First-principles data

cubic EuPd3 (No. 221) by hybrid DFT (HSE06) -> total magnetic moment per atom 1.54 μB/atom
Ba2CuGe2O7 (P-421m), (100) surface, 4.2 Å film by hybrid DFT (HSE06) -> total magnetic moment per atom 0.08 μB/atom
alpha-Sr2VO4 (No. 139) by DFT (r2SCAN) -> total magnetic moment per atom 0.14 μB/atom
rhombohedral FrOsF6 (11-20) surface (No. 148), 8.1 Å thick film by DFT (PBEsol) -> total magnetic moment per atom 0.38 μB/atom